formula  space group  case  theory  remark  result
the reaction SiBrCl* → SiCl* + Br* on Si-terminated Mo5Si3(110)  -  -  RPBE//rev-vdW-DF2  -  energy barrier for the surface reaction from the adsorbed initial state 0.65 eV
4H-SiC (11-20), clean  -  surface C atom (bonded to H and 3 Si; level with the adsorbate-free surface's top heavy atom) beside reacted HBr (split into Br (on Si) and H (on C)), coverage 0.93 × 10¹⁴ cm⁻²  r2SCAN ΔSCF on r2SCAN+rVV10 geometries  its lab check passed, but had no case like this; other products may be lower  C 1s BE (vs. E_vac of the adsorbate-free surface, one-point calibration to experiment) 288.77 eV; ΔBE(C 1s) vs. the substrate peak 0.96 eV; initial-state term of ΔEB(C 1s) relative to the substrate line 0.72 eV; final-state (screening) contribution to the C 1s binding energy shift from the substrate line 0.24 eV
amorphous In-Zn oxide (In:Zn = 1:5)  -  O atom (bonded to 2 In and 2 Zn; 3.22 Å from the defect) at an O vacancy with one H 2.6 Å away (charge +1; as H on metal; the missing O was bonded to 1 In and 3 Zn; the metals nearest to the vacant site are Zn at 2.4 Å, Zn at 2.6 Å, Zn at 2.7 Å, In at 2.9 Å and Zn at 3.1 Å)  DFT-r2SCAN  not checked against measurements; a learned potential made the glass; includes a lasting rearrangement of the glass; without the cell's charged background, about 0.2 eV higher per unit of positive charge; with the core hole its sign may differ  O 1s XPS binding energy shift (initial-state approximation) referenced to the mean of all O sites in the defect-free film 0.20 eV; defect-induced initial-state shift in the O 1s binding energy of the same atom 0.16 eV
bare Ge(100), with buckled dimers (p(2×2))  -  Zn atom (bonded to 2 Ge of the surface) of the adsorbed product of the step ZnEt* → Zn* + Et* (earlier: ZnEt2 dissociates at its bond to Et), coverage 0.78 per nm²  PBEsol ΔSCF on r2SCAN+rVV10 geometries  its lab check passed, but had no case like this; its calibration, in a metal, may not carry over; the product may have lower forms  Zn 2p3/2 BE (vs. E_vac of the adsorbate-free surface, one-point calibration to experiment) 1026.78 eV
the gas-phase ligand exchange NbF5 + BBr3 → NbBrF4 + BBr2F  -  -  transition-state theory with Eckart tunneling on PBE0-D3(BJ)//ωB97X-D3(BJ)  not checked against measurements; overstated, as the saddle lies below the reactants  log10(k∞/cm³ molecule⁻¹ s⁻¹) at 100 °C -15.6; log10(k∞/cm³ molecule⁻¹ s⁻¹) at 200 °C -15.4; log10(k∞/cm³ molecule⁻¹ s⁻¹) at 300 °C -15.3; log10(k∞/cm³ molecule⁻¹ s⁻¹) at 400 °C -15.1
α-quartz SiO2  P3221  Sn on Si's site next to interstitial Cu, charge +2, spin 1/2, about C1 symmetry, nucleus: Sn with 4 O at 1.86 to 2.00 Å, part of the defect, 2.98 Å from the atom with the most spin  r2SCAN on HSE06 geometries  -  atomic spin population (Voronoi partitioning) 0.000 electrons
fcc Au Σ7 (321)[-111] symmetric tilt GB with Sn substituted for Au  -  tin at an areal density of one atom per 0.32 nm² of interface, tensile loading normal to the interface at 0 K, no transverse strain allowed, 44-site bicrystal with a minimum width of 5.1 Å and interfaces 12 Å apart  RPBE  not checked against measurements; usually a few % past an instability  ideal tensile strength σ_max (peak normal stress) 5.5 GPa
amorphous indium-zinc oxide (2:1 In:Zn)  -  In atom (bonded to 5 O; 3.58 Å from the defect) at an O vacancy holding one H (charge +1; as H on metal; the missing O was bonded to 3 In; nearest metals In at 2.0 Å, In at 2.3 Å, In at 3.4 Å, In at 3.6 Å and In at 3.8 Å)  DFT-r2SCAN  not checked against measurements; a learned potential made the glass; without the cell's charged background, about 0.2 eV higher per unit of positive charge; with the core hole its sign may differ  In 1s XPS binding energy shift (initial-state approximation) referenced to the mean of all In sites in the defect-free film -0.31 eV; defect-induced initial-state shift in the In 1s binding energy of the same atom -0.05 eV